Calculated properties

When ScP2S4I in P4/mmm is calculated with r2SCAN+rVV10, the DOS within ~0.2 eV of EF is 0.270 states/eV per atom.